- Y2AuAg3 (space group P4mm): SOGGA (remark: doubtful: it includes the strain energy of another functional's geometry) energy of formation -0.45 eV/atom
- (0 0 1)-oriented BaCa2Sn surface (space group Cmcm), 4.5 Å thick: DFT-r2SCAN surface energy 0.58 J/m2